Task: estimate the PBEsol+DMFT result for Mn2GeBr6 (P-31m) (P-31m order with 67% unlike pairs).
Answer: largest persistent d-electron local moment in the paramagnet 4.869 μB and highest instantaneous on-site magnetic moment of the d electrons 4.882 μB

Q: What does PBEsol+DMFT give for MnAu (P4/mmm) (on the lattice of MnPd)?
A: The largest persistent d-electron local moment in the paramagnet is 3.546 μB and the highest instantaneous on-site magnetic moment of the d electrons is 3.682 μB.

Task: estimate the PBEsol+DMFT result for rhombohedral Al<sub>2</sub>Co<sub>4</sub>NiCr (R-3m).
Answer: largest persistent d-electron local moment in the paramagnet 1.982 μB, highest instantaneous on-site magnetic moment of the d electrons 2.686 μB and QP mass enhancement 2.641

Task: estimate the PBEsol+DMFT result for monoclinic Y<sub>2</sub>Co<sub>2</sub>CIn<sub>2</sub> (C2/m).
Answer: largest persistent d-electron local moment in the paramagnet 0.138 μB, highest instantaneous on-site magnetic moment of the d electrons 1.452 μB and QP mass enhancement 1.207

Q: What does PBEsol+DMFT give for rhombohedral CoLa<sub>2</sub>MgO<sub>6</sub> (R-3) (+1.6% uniaxial strain along [0001], other dimensions held)?
A: The largest persistent d-electron local moment in the paramagnet is 0.990 μB and the highest instantaneous on-site magnetic moment of the d electrons is 1.535 μB.

Task: estimate the PBEsol+DMFT result for Mn6FeGaO2 (Fm-3m).
Answer: largest persistent d-electron local moment in the paramagnet 2.664 μB and highest instantaneous on-site magnetic moment of the d electrons 3.100 μB

Q: What does PBEsol+DMFT give for Cu2MnSiS3Se (Cm)?
A: The largest persistent d-electron local moment in the paramagnet is 4.796 μB and the highest instantaneous on-site magnetic moment of the d electrons is 4.818 μB.

Q: What does PBEsol+DMFT give for orthorhombic PtCo<sub>2</sub> (Cmcm) (-1.2% uniaxial strain along [100])?
A: The largest persistent d-electron local moment in the paramagnet is 0.969 μB, the highest instantaneous on-site magnetic moment of the d electrons is 1.691 μB and the QP mass enhancement is 2.316.

Q: What does PBEsol+DMFT give for Mn2Ga2Si (P-3m1) (-1% biaxial strain in the (0001) plane)?
A: The largest persistent d-electron local moment in the paramagnet is 1.365 μB, the highest instantaneous on-site magnetic moment of the d electrons is 2.297 μB and the QP mass enhancement is 2.939.

Q: What does PBEsol+DMFT give for WVSe4 (Cmm2)?
A: The largest persistent d-electron local moment in the paramagnet is 0.399 μB, the highest instantaneous on-site magnetic moment of the d electrons is 1.856 μB and the QP mass enhancement is 1.286.

Task: estimate the PBEsol+DMFT result for orthorhombic Co<sub>2</sub>La<sub>2</sub>Mg (Cmmm) (-2.4% uniaxial strain along [001]).
Answer: largest persistent d-electron local moment in the paramagnet 0.395 μB, highest instantaneous on-site magnetic moment of the d electrons 1.474 μB and QP mass enhancement 1.453

Task: estimate the PBEsol+DMFT result for cubic Fe<sub>7</sub>Zr<sub>4</sub>Ge<sub>6</sub> (Im-3m) (+3% biaxial strain in the (001) plane).
Answer: largest persistent d-electron local moment in the paramagnet 1.260 μB, highest instantaneous on-site magnetic moment of the d electrons 2.101 μB and QP mass enhancement 2.678